Compound  Symmetry  Method  Remark  TeOSe–TeOS mixing energy (P21/m endmembers as reference) [meV/atom]
Te2O2SeS  Pm  RPA@r2SCAN  doubtful: the cell and its end members may not have kept one structure  5.972